At the BEEF-vdW level, α-Y shows a second-order elastic constant C66 of 26.2 GPa. In experiments on it, the C66 is 24.7 GPa (hexagonal, single crystal, 298 K).
According to r²SCAN+U shifted to the HSE06 gap, Sr2VWO6 (space group C2/m) has an index of refraction at 589 nm for light polarized perpendicular to the ab-plane of 1.85, a n_b(589 nm) of 2.96 and an index of refraction along a at a wavelength of 589 nm of 3.37.
At the r²SCAN + SOC level, SrCaMnNbO6 (space group I-4m2) shows an orbital magnetic moment of manganese with spins along [110] of -0.003 μB.
At the r2SCAN meta-GGA level, Sr2CuAu4Ge3 (space group P-4m2) shows a η_Q(Sr) of 0.10.
According to r²SCAN + SOC, GdMgCuAs2 (space group P3m1) has a m_orb(Gd) for M ∥ a of 0.021 μB and a μ_orb of Gd (spins ∥ [0.03 0.06 1]) of 0.020 μB.
According to r2SCAN meta-GGA, Al2CO (space group I-42d) (remark: signs depend on the cell's orientation) has a SHG coefficient d14 of -1.32 pm/V.
At the r²SCAN + SOC level, conduction electrons in beta-K2Te2 (remark: The undoped crystal's own electrons and holes change the coefficient by 10 μV/K or more up to 10¹⁸ per cm³ at 900 K, and the second set's often at heavier doping and lower temperature too. Those values hang on the gap, and on giving electrons and holes the same relaxation time. r2SCAN usually makes a gap too narrow. HSE06 gives these bands a gap of 1.19 eV) shows a Seebeck coefficient (1e+21 cm⁻³ doping, 300 K) of -34 μV K⁻¹.
At the r2SCAN meta-GGA level, BaSi7N10 (space group Pc) (remark: signs depend on the cell's orientation) shows an EO coefficient r31 of 0.09 pm/V.
At the r²SCAN+rVV10 with HSE06 band edges level, H vacancy in Hf(HPO4)2·H2O (space group P21/c) (site 4e at 0.33 0.77 0.33, in the growth that favours it most) shows a formation energy at the VBM for charge state +2 of -0.58 eV, a formation energy at the VBM for charge state 0 of 1.28 eV and a formation energy at the VBM for charge state -1 of 3.62 eV.
According to r2SCAN meta-GGA, RbCoO2 (space group I-42d) has a paramagnetic Curie–Weiss temperature of -1000 K.
According to HSE06 + SOC, holes in TlBa2SbO6 (space group Fm-3m) has a maximum power factor per unit relaxation time (PF/τ) at 300 K of 40 ×10¹⁰ W/(m K² s).
At the r²SCAN + SOC level, Co4Ni2Pd3 (space group C2/m) shows a μ_orb of Ni (spins ∥ [−0.47 0 1]) of 0.055 μB.